formula  case  theory  remark  O–N bond length [angstrom]  highest harmonic vibrational frequency of the defect atoms (host fixed) [cm-1]  QTAIM charge of that O atom [e]  QTAIM charge of that N atom [e]
amorphous indium gallium oxide (3:1 In:Ga) with one O replaced by N  charge +1, as N bonded to an O, with O bonded to In at 2.22 Å, In at 2.22 Å, and N bonded to Ga at 1.97 Å, In at 2.20 Å, In at 2.21 Å  r2SCAN  a learned potential made the glass  1.489  840  -0.90  -0.87
nitrogen-on-oxygen substitutional defect in InGaZnO4 (amorphous, low density, 4.75 g/cm³)  charge +1, as N bonded to an O, with O bonded to Ga at 1.85 Å, Zn at 2.03 Å, and N bonded to Ga at 1.96 Å, Zn at 2.02 Å, In at 2.27 Å  r2SCAN  a learned potential made the glass  1.494  854  -0.90  -0.88
amorphous gallium zinc oxide (1:1 Ga:Zn) with one O replaced by N  charge +1, as N bonded to an O, with O bonded to Zn at 1.94 Å, Ga at 2.31 Å, and N bonded to Ga at 1.87 Å, Zn at 1.97 Å, Ga at 1.97 Å  r2SCAN  a learned potential made the glass  1.511  804  -0.88  -0.96
single N-for-O substitution in an amorphous oxide with cation composition In:Ga:Zn = 3:2:1  charge +1, as N bonded to an O, with O bonded to In at 2.11 Å, In at 2.26 Å, In at 2.35 Å, and N bonded to In at 2.11 Å, In at 2.11 Å, In at 2.20 Å  r2SCAN  a learned potential made the glass  1.546  764  -0.93  -0.85
substitutional N at the O site in amorphous Ga2O3  charge +1, as N bonded to an O, with O bonded to Ga at 1.91 Å, Ga at 2.01 Å, and N bonded to Ga at 1.85 Å, Ga at 1.88 Å  r2SCAN  a learned potential made the glass  1.539  824  -0.94  -0.94
amorphous indium zinc oxide (1:3 In:Zn) with one O replaced by N  charge +1, as N bonded to an O, with O bonded to Zn at 1.90 Å, Zn at 2.09 Å, and N bonded to Zn at 1.99 Å, In at 2.17 Å, In at 2.24 Å  r2SCAN  a learned potential made the glass; the holes would rather be in the valence band  1.533  764  -0.89  -0.88
single N-for-O substitution in an amorphous oxide with cation composition In:Ga:Zn = 4:2:3  charge +1, as N bonded to an O, with O bonded to In at 2.21 Å, In at 2.34 Å, In at 2.49 Å, and N bonded to Zn at 1.92 Å, In at 2.11 Å, In at 2.25 Å  r2SCAN  a learned potential made the glass  1.503  788  -0.88  -0.84
substitutional N at the O site in amorphous In2O3  charge +1, as N bonded to an O, with O bonded to In at 2.07 Å, and N bonded to In at 2.11 Å, In at 2.13 Å, In at 2.20 Å  r2SCAN  a learned potential made the glass; in a larger cell the conduction band may take its electrons  1.447  861  -0.80  -0.82
amorphous indium gallium oxide (1:1 In:Ga) with one O replaced by N  charge +1, as N bonded to an O, with O bonded to In at 2.23 Å, In at 2.48 Å, In at 2.53 Å, and N bonded to Ga at 1.88 Å, In at 2.23 Å, In at 2.23 Å  r2SCAN  a learned potential made the glass  1.552  726  -0.89  -0.93
amorphous indium gallium oxide (1:2 In:Ga) with one O replaced by N  charge +1, as N bonded to an O, with O bonded to Ga at 1.88 Å, Ga at 1.99 Å, and N bonded to Ga at 1.96 Å, Ga at 1.98 Å, Ga at 2.02 Å  r2SCAN  a learned potential made the glass  1.511  832  -0.88  -0.96